Relaxed structures from a DFT study of the aqueous cleavage of the Si-N bond of Si(CH3)3-NHSiH3 (a cluster model of SiCN) by two HF; 3 further explicit waters, its parts already together

They can include metastable forms and fragments. Learned potentials proposed many of the starting structures.

The reactants' complex (3 C, 2 F, 21 H, 1 N, 3 O and 2 Si atoms, singlet), relaxed in B3LYP-D4 in a continuum of water:
32
pbc="F F F"
C 2.924 0.366 -0.339
Si 1.467 -0.028 0.739
C 1.816 -1.323 2.022
C 0.649 1.481 1.439
N 0.211 -0.782 -0.398
Si 0.456 -2.469 -1.018
F -0.42 0.879 -2.46
F -1.235 2.815 -1.523
O -2.772 -0.578 -2.32
O -2.783 2.137 0.601
O -2.436 -0.554 0.517
H 3.355 -0.541 -0.79
H 3.708 0.851 0.266
H 2.639 1.058 -1.147
H 0.892 -1.626 2.541
H 2.509 -0.91 2.774
H 2.287 -2.221 1.592
H -0.238 1.214 2.033
H 1.358 2.011 2.096
H 0.34 2.171 0.639
H -0.731 -0.749 0.07
H 1.888 -2.612 -1.344
H 0.05 -3.378 0.07
H -0.395 -2.623 -2.213
H -0.843 1.922 -1.965
H 0.076 -0.133 -1.218
H -2.787 -0.683 -1.348
H -1.952 -0.067 -2.478
H -2.38 2.535 1.387
H -2.213 2.426 -0.148
H -2.838 -1.005 1.274
H -2.6 0.416 0.648

The products' complex (3 C, 2 F, 21 H, 1 N, 3 O and 2 Si atoms, singlet), relaxed in B3LYP-D4 in a continuum of water:
32
pbc="F F F"
C -0.562 1.112 1.918
Si -1.185 -0.628 1.759
C -1.578 -1.421 3.387
C -2.546 -0.803 0.51
N 0.723 -0.562 -1.651
Si 0.848 -1.524 -3.18
F 0.096 -1.495 1.126
F 2.86 0.745 -0.971
O 2.858 -0.459 1.378
O 1.503 2.955 -0.923
O -0.821 1.811 -1.798
H 0.277 1.171 2.63
H -0.221 1.497 0.944
H -1.369 1.769 2.282
H -2.42 -0.893 3.865
H -0.715 -1.374 4.071
H -1.866 -2.477 3.258
H -2.239 -0.404 -0.47
H -2.835 -1.859 0.384
H -3.436 -0.242 0.842
H 1.646 -0.067 -1.396
H 1.226 -0.56 -4.231
H -0.477 -2.126 -3.426
H 1.89 -2.543 -2.951
H 0.466 -1.131 -0.832
H 0.022 0.215 -1.722
H 1.979 -0.871 1.391
H 2.887 0.016 0.508
H 2.087 2.143 -0.943
H 1.928 3.593 -1.515
H -1.008 2.078 -2.711
H -0.02 2.333 -1.534

An intermediate (3 C, 2 F, 21 H, 1 N, 3 O and 2 Si atoms, singlet), relaxed in B3LYP-D4 in a continuum of water:
32
pbc="F F F"
C 1.885 1.17 -1.265
Si 0.448 0.138 -0.653
C 0.47 -0.5 1.116
C -1.084 0.093 -1.737
N -0.521 2.013 0.248
Si 0.25 2.879 1.581
F 1.113 -1.397 -1.312
F -2.535 -2.224 0.624
O -3.022 0.527 1.241
O 3.436 -2.412 -0.244
O -0.759 -3.272 -0.701
H 2.153 0.849 -2.285
H 2.769 1.006 -0.627
H 1.681 2.25 -1.29
H -0.485 -0.333 1.633
H 1.255 0.024 1.687
H 0.7 -1.575 1.158
H -1.988 -0.134 -1.153
H -1.242 1.067 -2.226
H -0.986 -0.671 -2.523
H -0.678 2.617 -0.565
H 1.717 2.87 1.385
H -0.216 4.287 1.647
H -0.104 2.181 2.835
H -1.122 -3.633 -1.525
H -2.98 0.573 2.208
H -1.8 -2.625 0.068
H -2.796 -0.399 1.031
H 3.325 -2.313 0.714
H -1.445 1.651 0.528
H 2.607 -2.052 -0.62
H -0.044 -2.654 -0.976
